Computed values

According to DFT-PBEsol, ScAgSe₂ (#156) has an elastic Debye temperature of 208.1 K.
At the DFT-r2SCAN level, β-Ga2O3 (C2/m) (-0.8% uniaxial strain along [100]) shows a lattice constant a of 12.19 Å, a lattice constant b of 3.055 Å, a lattice constant c of 5.841 Å, a density of 5.896 g/cm³, a mean distance to the nearest neighbour of 1.866 Å and a shortest distance from Ga to its first shell of neighbours of 1.839 Å. Experimentally, Ga2O3 (C2/m) has a = 4.982, c = 13.433 Å (298 K, on the paper's own axes). Experimentally, unstrained Ga2O3 (beta, C2/m) has a density of 5.88 g/cm³.